Within LAK on r2SCAN geometries, an O atom (bonded to 3 Ga at 1.86 to 1.89 Å) in amorphous Ga-Zn-O with Ga:Zn = 5:1 (melt-quench model no. 3, without defects) (remark: such values missed their lab check; a learned potential made the glass) is found to have a C_Q (e²qQ/h) of ¹⁷O of 5.50 MHz.

An O atom (bonded to 3 Ga at 1.83 to 1.94 Å) in amorphous mixed oxide of indium, gallium and zinc in the atomic proportions 1:4:1 (melt-quench model no. 3, without defects) was studied in r2SCAN with semicore states (remark: such values missed their lab check; a learned potential made the glass), where its C_Q (e²qQ/h) of ¹⁷O equals 4.52 MHz.

Within LAK on r2SCAN geometries, an O atom (bonded to 3 In and 1 Zn at 1.89 to 2.41 Å) in amorphous mixed oxide of indium, gallium and zinc in the atomic proportions 3:2:1 (melt-quench model no. 8, without defects) (remark: such values missed their lab check; a learned potential made the glass) is found to have a C_Q (e²qQ/h) of ¹⁷O of 2.26 MHz.

Within HSE06 on r2SCAN geometries, an O atom (bonded to 1 Ga and 3 Zn; 3.26 Å from the defect) at an O vacancy (charge 0; the missing O was bonded to 4 Zn; nearest metals Zn at 1.5 Å, Zn at 1.6 Å, Zn at 1.9 Å, Zn at 2.2 Å and Zn at 3.1 Å) in amorphous Ga-Zn-O with Ga:Zn = 1:2 (remark: such values missed their lab check; a learned potential made the glass) is found to have a C_Q (e²qQ/h) of ¹⁷O of 3.36 MHz.

An O atom (bonded to 2 In and 2 Zn; 3.85 Å from the defect) at an O vacancy (charge 0; the missing O was bonded to 3 In; nearest metals In at 1.9 Å, In at 2.0 Å, In at 2.6 Å, Ga at 2.7 Å and Ga at 3.2 Å) in amorphous In-Ga-Zn oxide (In:Ga:Zn = 2:1:3) was studied in r²SCAN (remark: such values missed their lab check; a learned potential made the glass), where its C_Q (e²qQ/h) of ¹⁷O equals 1.63 MHz and its electric-field-gradient (EFG) asymmetry η equals 0.81.

An O atom (bonded to 3 In and 1 Ga; to 2 In and 1 Ga without the defect; 3.56 Å from the defect) at an O vacancy holding one H (charge -1; as H on metal; the missing O was bonded to 1 In, 1 Ga and 2 Zn; nearest metals Ga at 1.7 Å, Zn at 1.9 Å, In at 2.1 Å, Zn at 2.2 Å and Zn at 3.4 Å) in amorphous InGaZnO4 (cooled at 270 K/ps) was studied in LAK on r2SCAN geometries (remark: such values missed their lab check; a learned potential made the glass; metals trap two of the electrons, and in HSE06 such forms are almost never as stable as charge +1), where its C_Q (e²qQ/h) of ¹⁷O equals 3.08 MHz.

Within r²SCAN, an O atom (bonded to 1 In and 2 Ga; 2.70 Å from the defect) at an O vacancy holding one H (charge +1; as H on metal; the missing O was bonded to 1 In and 2 Ga; nearest metals Ga at 1.7 Å, Ga at 1.8 Å, In at 2.6 Å, Ga at 3.3 Å and In at 3.7 Å) in amorphous In-Ga oxide (In:Ga = 1:5) (remark: such values missed their lab check; a learned potential made the glass) is found to have a C_Q (e²qQ/h) of ¹⁷O of 4.18 MHz and an electric-field-gradient (EFG) asymmetry η of 0.38.

Within r²SCAN, an O atom (bonded to 2 In and 2 Zn; 2.87 Å from the defect) at interstitial H (charge -1; as a hydroxyl; nearest metals Zn at 2.5 Å, Zn at 2.6 Å, In at 2.7 Å, In at 2.8 Å and In at 2.9 Å) in amorphous In-Zn-O with In:Zn = 2:1 (remark: such values missed their lab check; a learned potential made the glass; metals trap two of the electrons, and in HSE06 such forms are almost never as stable as charge +1; includes a lasting rearrangement of the glass) is found to have a C_Q (e²qQ/h) of ¹⁷O of 2.10 MHz and an electric-field-gradient (EFG) asymmetry η of 0.89.

Within LAK on r2SCAN geometries, an O atom (bonded to 4 Ga at 1.87 to 2.22 Å) in amorphous Ga$_2$O$_3$ (a-Ga$_2$O$_3$) (melt-quench model no. 8, without defects) (remark: such values missed their lab check; a learned potential made the glass) is found to have a C_Q (e²qQ/h) of ¹⁷O of 3.97 MHz.

An O atom (of a hydroxyl; neighbours Ga at 2.05 Å (which has 3 O), Zn at 2.08 Å (4 O), Ga at 2.15 Å (5 O); H at 0.967 Å; 0.97 Å from the defect) at interstitial H (charge -1; as a hydroxyl; nearest metals Ga at 2.5 Å, Ga at 2.6 Å, Zn at 2.6 Å, Zn at 2.9 Å and Zn at 3.4 Å) in amorphous Ga-Zn-O with Ga:Zn = 1:1 was studied in r²SCAN (remark: such values missed their lab check; a learned potential made the glass; metals trap two of the electrons; includes a lasting rearrangement of the glass), where its C_Q (e²qQ/h) of ¹⁷O equals -6.62 MHz and its electric-field-gradient (EFG) asymmetry η equals 0.22.

An O atom (bonded to 4 Zn; 3.20 Å from the defect) at an O vacancy (charge +2; the missing O was bonded to 1 Ga and 3 Zn; nearest metals Zn at 2.0 Å, Zn at 2.4 Å, Zn at 2.6 Å, Ga at 2.6 Å and Zn at 3.0 Å) in amorphous Ga-Zn-O with Ga:Zn = 1:5 was studied in LAK on r2SCAN geometries (remark: such values missed their lab check; a learned potential made the glass), where its C_Q (e²qQ/h) of ¹⁷O equals 2.26 MHz.

An O atom (bonded to 1 In and 2 Ga; 3.79 Å from the defect) at interstitial H (charge +1; as a hydroxyl; nearest metals Ga at 2.3 Å, Ga at 2.5 Å, Ga at 2.6 Å, In at 2.8 Å and In at 2.9 Å) in amorphous In-Ga-O with In:Ga = 1:2 was studied in LAK on r2SCAN geometries (remark: such values missed their lab check; a learned potential made the glass), where its C_Q (e²qQ/h) of ¹⁷O equals 4.37 MHz.